{"formula": "tetragonal Rb₂IF", "sg": "#129", "xc": "hybrid DFT (HSE06)", "calculated smallest direct band-gap energy Eg,dir [eV]": 5.23, "calculated SOC-corrected band gap [eV]": 4.90, "calculated smallest same-k valence-to-conduction gap with SOC [eV]": 4.90}
{"formula": "orthorhombic Rh₅Ge₂As", "sg": "#55", "xc": "DFT (r2SCAN)", "450 nm reflectance [%]": 49, "550 nm reflectance [%]": 52, "633 nm reflectance [%]": 53, "650 nm reflectance [%]": 53}
{"formula": "cubic ScMgRhGa", "sg": "#216", "xc": "DFT (r2SCAN)", "unscreened Drude ħω_p [eV]": 5.98, "lowest bulk plasmon energy [eV]": 13.69, "−Re(ε)/Im(ε) at a wavelength of 633 nm": 0.29, "fraction of incident sunlight absorbed by an opaque specimen [%]": 37, "luminous transmittance of a 10 nm thick film [%]": 44, "average interband ε₂ between 800 and 2500 nm": 33}
{"formula": "Ag3Ni2PtO6", "sg": "C2/m", "xc": "r²SCAN+U", "nearest-neighbour Pt–O distance [Å]": 2.00, "nearest-neighbour Ni–O distance [Å]": 2.03, "nearest-neighbour Ag–O distance [Å]": 2.07}